CaY2Te3 (No. 71) / r²SCAN+rVV10 / formation energy -1.66 eV/atom
CeThSi4 (No. 191) / PBE / formation energy -0.64 eV/atom
RbTl(SeO4)2 (P321) / r2SCAN / formation energy -0.95 eV/atom
LaGaTeO6 (No. 149) / r2SCAN / formation energy -2.24 eV/atom
RbScSn2O6 (No. 12) / r2SCAN / formation energy -2.35 eV/atom
KNa2Nb3O9 (No. 158) / r²SCAN+rVV10 / formation energy -2.78 eV/atom
MnGaH3 (No. 221) / r2SCAN / formation energy 0.25 eV/atom
NaBeH3 (Pnma) / HSE06 / formation energy -0.22 eV/atom
LiPdBe2 (No. 225) / r2SCAN / formation energy -0.26 eV/atom
NaAsS2 (No. 6) / r²SCAN+rVV10 / formation energy -0.69 eV/atom
Cs2PtP2 (No. 63) / r2SCAN / formation energy -0.69 eV/atom
Hg2HfCl6 (P-1) / rev-vdW-DF2 / formation energy -1.37 eV/atom
β-tellurium(IV) oxide (No. 61) / HSE06 / formation energy -0.94 eV/atom; vs experiment: formation enthalpy = -323 kJ/mol (orthorhombic)
SrNiGe3 (I4mm) / r2SCAN / formation energy -0.46 eV/atom
molybdenum boron carbide (No. 63) / r²SCAN+rVV10 / formation energy -0.30 eV/atom
Cu2AgAu7AlO2 (R3m) / r²SCAN+rVV10 / formation energy -0.70 eV/atom
K4Cu12Se11 (No. 121) / r²SCAN+rVV10 / formation energy -0.45 eV/atom
BaGa2Te4 (No. 21) / r²SCAN+rVV10 / formation energy -0.82 eV/atom
barium chlorite (No. 12) / r2SCAN / formation energy -0.91 eV/atom; vs experiment: Ba(ClO2)2 (phase not stated): formation enthalpy = -0.98 eV/atom (298.15 K)
hafnium oxysulfide (No. 198) / r2SCAN / formation energy -2.81 eV/atom
InAlSe3 (No. 36) / HSE06+D3 / formation energy -0.80 eV/atom
RbLiSnO2 (No. 12) / optB86b-vdW / formation energy -1.66 eV/atom
SbAsO2F2 (No. 2) / r²SCAN+D4 / formation energy -1.83 eV/atom
ZrIrH6 (No. 216) / r2SCAN / formation energy -0.29 eV/atom